trigonal Sc3C2 (space group P-3m1) (P = 5 GPa) was studied in r2SCAN+rVV10, where its density of states within about 0.2 eV of the Fermi level equals 0.529 states/eV per atom. Within DFT (PBEsol), tetragonal Al2SiS (space group I-42d) is found to have a mean electron mass of 0.33 m_e. Within PBEsol+D3(BJ), tetragonal CuAgGaBO4 (space group I-4) (remark: doubtful: it includes the strain energy of another functional's geometry) is found to have an energy of formation of -1.32 eV/atom. orthorhombic Ti3InN (space group Pmmm) (lattice parameters set to Zr3InN values) was studied in DFT-LDA, where its density of states within about 0.2 eV of the Fermi level equals 0.888 states/eV per atom. Within DFT (r2SCAN), tetragonal CaNiZnAl2 (space group I4mm) is found to have a bulk modulus of 77 GPa. monoclinic Cd3In2GaAs3S3 (space group Cm) was studied in hybrid DFT (HSE06), where its calculated band gap equals 1.04 eV. Within r2SCAN+D3(BJ), Y3Ge2 (space group R-3m) is found to have an energy of formation of -0.63 eV/atom. SnCd5S2Te4 (space group Cm) was studied in DFT (PBEsol), where its density of states within about 0.4 eV of the Fermi level equals 0.213 states/eV per atom. Within DFT (r2SCAN), orthorhombic BaCu2GeSe4 (space group I222) (-0.75% biaxial strain parallel to (001)) (remark: without LO-TO splitting) is found to have a top optical phonon of 280 cm-1. Within DFT (PBEsol), cubic ZrSi (space group F-43m) (remark: without LO-TO splitting) is found to have a top optical phonon of 307 cm-1. Within AM05, NbCoSi (space group P-62m) is found to have an energy of formation of -0.74 eV/atom. SrCuTeF (space group P4/nmm) was studied in DFT (PBEsol) (remark: without LO-TO splitting), where its top optical phonon equals 268 cm-1.